Crystal	Symmetry	System	Theory	Remark	Result
TiSi (titanium monosilicide)	Pnma	solute Mo atoms, chemical-potential range limited by precipitation of the pure elements or by vacancies forming spontaneously, without other compounds as competing phases	r2SCAN	this method missed its lab check	equilibrium activation energy Q for diffusion via Ti vacancies in the Ti-rich limit, measured from its lowest-energy site 7.05 eV; activation energy for Ti-vacancy-mediated diffusion at equilibrium under Si-rich conditions, referenced to the most stable site 5.44 eV
W at the coincidence boundary between Cu (111) and Ti (0001)	-	substitution at the Cu site under greatest compression, one solute per 0.66 nm², 4:3 surface-cell ratio, relative rotation 30°, Ti under -0.6% and -0.6% strain	r2SCAN	not checked against measurements; an idealized interface, with no sites tried inside the Ti	segregation energy ΔE_seg from a bulk Cu substitutional site (negative if bound) -0.12 eV
wurtzite AlN	P63mc	Ge on Al's site next to Ge on Al's site, charge +1, spin 1/2, about Cs symmetry, nucleus: Ge with 4 N at 1.94 to 2.20 Å, part of the defect and with the most spin	PBEsol on HSE06 geometries	this charge is never the stable one; the isotropic part lacks core polarization	⁷³Ge isotropic HF parameter a -680 MHz; ⁷³Ge anisotropic hf coupling A_aniso (A∥ = A_iso + 2A_aniso) -4.97 MHz
Al(N(CH3)2)2(ads) + ZrBr4(ads) → Al(N(CH3)2)2Br(ads) + ZrBr3(ads) on Al-terminated D0₂₃-ZrAl3(110)	-	-	r²SCAN+rVV10//rev-vdW-DF2	this method puts whole depositions too far uphill	reaction energy for separately adsorbed reactants and products 0.34 eV
amorphous In-Ga-Zn-O (In:Ga:Zn = 2:1:1)	-	Ga atom (bonded to 4 O; 2.68 Å from the defect) at interstitial H (charge +1; as a hydroxyl; nearest metals Zn at 2.5 Å, In at 2.5 Å, Ga at 2.7 Å, In at 2.7 Å and In at 2.9 Å)	r2SCAN	such values missed their lab check; a learned potential made the glass; includes a lasting rearrangement of the glass	⁷¹Ga QCC (C_Q) 16.6 MHz; quadrupolar asymmetry parameter ηQ 0.08
amorphous In-Ga-Zn-O (In:Ga:Zn = 2:1:2)	-	O atom (bonded to 1 In and 3 Zn; 3.57 Å from the defect) at interstitial H (charge -1; as H on metal; nearest metals Zn at 1.6 Å, Ga at 2.9 Å, In at 3.0 Å, Zn at 3.0 Å and In at 3.5 Å)	r2SCAN	such values missed their lab check; a learned potential made the glass; usually not the lowest form at this charge	¹⁷O NMR quadrupolar coupling parameter C_Q 3.20 MHz; quadrupolar asymmetry parameter ηQ 0.43
(Zn, Ta) co-doped rutile TiO2 with 1 Zn and 2 Ta on Ti sites in 16 formula units	-	lowest in energy of the arrangements tried, relaxed to σij = 0, Cm space group, indexed on the ideal rutile cell with a ≤ b	PBEsol	the same calculation in PBEsol on the r2SCAN+rVV10 structure missed its lab check; the rutile cell can't hold a distortion that may lower it	electronic dielectric constant along a 6.84; ε∞ (E ∥ b) 6.84; ε∞ (E ∥ c) 7.99
H-transfer step from adsorbed CHCCHCHCCH2C to the Ir(100) surface, CHCCHCHCCH2C* → CCH2CCHCHCC* + H*	-	-	r²SCAN+rVV10//rev-vdW-DF2	not checked against measurements	reaction energy for separately adsorbed reactants and products 0.19 eV
gas-phase reaction Hf(CH3)2Cp2 + cyclo[OSiH2OSiH2OSiH2OSiH2] → Hf(OSiH2OSiH2OSiH2OSiH2(cyclo[CHCHCHCHCH]))(CH3)2Cp	-	second reactant: a molecular model of a siloxane ring of four Si; surface modeled: silica	ωB97X-D3(BJ)	another of the model's groups binds in the highest saddle, which may lie too low	molar activation entropy from infinitely separated reactants along the singlet reaction path at 1 bar and 298 K -216.3 J/(mol K); zero-point energy correction to the activation enthalpy from separated reactants (singlet pathway) 4.1 kJ/mol
clean monoclinic HfO2(-111) slab	-	C atom (bonded to 3 H and Al, and to Hf of the surface) of intact adsorbed AlMe2(OiPr), adsorbed at a surface density of 0.76 × 10¹⁴ per cm²	HSE06 ΔSCF on r²SCAN+rVV10 geometries	its lab check passed, but had no case like this	BE(C 1s) relative to E_vac of the surface prior to adsorption (single-line experimental calibration) 288.80 eV
gaseous ZnMe(SMe)	-	name: (methanethiolato)(methyl)zinc	binary-encounter-Bethe (BEB) theory on G0W0 levels//ωB97X-D3(BJ)	not checked against measurements	electron-impact ionisation rate coefficient for Maxwellian electrons at kT = 2 eV 5.5e-16 m³/s; electron-impact ionisation rate coefficient for Maxwellian electrons at kT = 3 eV 3.8e-15 m³/s; electron-impact ionisation rate coefficient for Maxwellian electrons at kT = 5 eV 2.2e-14 m³/s; electron-impact ionisation rate coefficient for Maxwellian electrons at kT = 10 eV 1e-13 m³/s
vapor-phase conversion of Ir(CH2CHCH2)(CO)2 into IrH(CH2CHCH2)(SiH3)(CO)2 via SiH4 oxidative addition	-	-	PW6B95-D3(BJ)//ωB97X-D3(BJ)	the same calculation in ωB97M-V missed its lab check on activation energies	enthalpy of activation at 298 K (singlet pathway, from separated reactants) 1.2 kJ/mol
second reaction intermediate (IM2) in the aqueous-phase Al–P scission of the AlP model cluster Al(OH)2(H2O)-PH2 by HCl	-	3 further explicit waters, etchant at 1 mol/L, its parts already together, a path on which the metal first binds the new group; at this point: with the bond whole and a new group other than water on the metal	B3LYP-D4/C-PCM	-	aluminum–phosphorus separation along the bond to the leaving group 2.699 angstrom; Al-Cl bond length (entering group) 2.230 angstrom; entering group–reaction centre–leaving group bond angle 86 °
TiO2(101) (anatase, clean surface)	-	F atom (bonded to Ti of the surface) of reacted SiF4 (split into F3Si (on O and Ti) and F (on Ti)), adsorbed at a surface density of 0.86 × 10¹⁴ per cm²	r²SCAN on r²SCAN+rVV10 geometries	other products may be lower	ground-state Bader charge of F -0.61 e; Bader charge of F with the core hole (hole charge included) 0.04 e; ΔN_Bader of the adsorbate (core-hole state minus ground state, overestimates charge transfer) 0.33
Mo2N	I41/amd	free-standing 1.19 nm thick (001) film, 18 atomic layers	RPBE on rescaled r²SCAN geometries	this method missed its lab check on elements' work functions	Φ 3.52 eV
monoclinic zirconia	-	interstitial nitrogen atom (N_{i}), overall spin moment 0 μB when the defect charge is +1, 1 μB when it is 0, metastable arrangement when it is +1	r2SCAN	a lower electronic state was found; one charge is never the lowest (negative U); one vibration describes it poorly; the host also self-traps holes; such barriers missed their lab check, and real ones can be far lower	classical hole capture barrier at charge 0 from the configuration coordinate diagram 0.00 eV
bare β-Ga2O3(010)	-	surface Ga atom (bonded to 3 O, and to O of the adsorbate; level with the adsorbate-free surface's top heavy atom) beside the adsorbed product of the step H2O → OH* + H* (H2O dissociates at a bond to H), coverage 0.73 per nm²	r²SCAN ΔSCF on r²SCAN+rVV10 geometries	its lab check passed, but had no case like this; the surface is metastable, as it has a lower form; the product may have lower forms	Ga 2p3/2 binding energy shift relative to the substrate peak 0.20 eV; Ga 2p3/2 BE shift from the substrate line (initial-state part only) 0.07 eV; final-state (screening) contribution to the Ga 2p3/2 binding energy shift from the substrate line 0.13 eV
zinc-blende gallium arsenide	F-43m	oxygen–selenium defect pair (O_{As}–Se_{As}), charge +1, spin 1/2, about Cs symmetry, nucleus: Ga with 4 As at 2.44 to 2.46 Å, 4.09 Å from the atom with the most spin, mean of 2 alike	HSE06	this charge is never the stable one; the isotropic part lacks core polarization	⁶⁹Ga isotropic hyperfine coupling 88.6 MHz; ⁶⁹Ga anisotropic hyperfine parameter b (A∥ = a + 2b) 6.44 MHz
aqueous-phase reaction of H2O2 with the titanium silicate model cluster Ti(OH)3–OSi(OH)3 that breaks the Ti–O bond but preserves the O–O bond	-	3 additional explicit water molecules, 1 M etchant, pathway in which the metal first binds the incoming group	ωB97M-V/SMD//B3LYP-D4	this method missed its lab check; the metal has fewer neighbors than in many solids, so may react far more easily than its film; the metal may hold too few waters; ωB97M-V's barriers on metals are below measured ones; forms with a further bridge, which can be much lower, were left out	gas-phase electronic term ΔE‡_gas of the Gibbs energy of activation at 25 °C 63.2 kJ/mol; continuum solvation contribution to the Gibbs energy of activation at 25 °C -7.0 kJ/mol; ΔZPE term of the free-energy barrier ΔG‡ at 25 °C -13.9 kJ/mol; thermal enthalpy component of the free energy barrier at 25 °C -0.5 kJ/mol; entropic contribution (−TΔS‡) to the Gibbs free energy of activation at 25 °C -0.2 kJ/mol
CF3CHCHC(CF3)O* → CF3CCHC(CF3)O* + H* on Al/Cu-terminated θ-CuAl2(101)	-	-	RPBE//rev-vdW-DF2	not checked against measurements; the surface itself rearranges	reaction energy for separately adsorbed reactants and products 0.44 eV
Si2CN4 (silicon carbodiimide nitride)	Aea2	lanthanum substitutional on carbon (La_{C})	r2SCAN	-	shortest La–N bond length, q = +3 2.46 angstrom; magnitude of the La displacement from its lattice site for defect charge +3 2.24 angstrom; shortest La–N bond length, q = +2 2.31 angstrom; magnitude of the La displacement from its lattice site for defect charge +2 2.49 angstrom; shortest La–N bond length, q = +1 2.24 angstrom; magnitude of the La displacement from its lattice site for defect charge +1 2.32 angstrom
Si(100)-(2×1):H with one H bonded to each Si of every dimer	-	band of the rock of CH3 bonded to C (mixed with the skeletal bend at Mo bonded to three N and Si; skeletal bend at C bonded to three C and N; the 4th highest in wavenumber of 5 such; one mode per cell) at the reacting site after the step Si-H* + Mo(NtBu)2(NMe2)2 → Si-Mo(NtBu)2(NMe2)* + HNMe2, in-plane cell area of 1.2 nm²	r²SCAN+rVV10	the product may have lower forms	vibrational frequency in the harmonic approximation 543 cm-1; harmonic frequency with H replaced by D 482 cm-1
gaseous Hf2(C6H15NSi)2(NMe2)4 in the saturated vapor over solid Hf2(C6H15NSi)2(NMe2)4 (C6H15NSi has SMILES CC(C)(C)[Si](C)(C)[N-2])	-	molecular crystal, SG P21/c, 2 f.u./primitive cell	rev-vdW-DF2	this method missed its lab check on differences between like compounds; melting and decomposition are ignored; this method overstates metal-organics' vapor pressures, on average over tenfold; this functional's sublimation energies depend on the pseudopotentials	mole fraction in the saturated vapor at a total pressure of 1 Torr 1
reaction CoH(PF3)4(g) + 7/6 (CH3)2NNH2(g) → Co(s) + 4 PF3(g) + HCN(g) + 4/3 CH4(g) + 4/3 NH3(g)	-	-	ωB97M-V with measured sublimation enthalpies	this method missed its lab check	change in enthalpy on reaction, ΔH, at 298 K -0.37 eV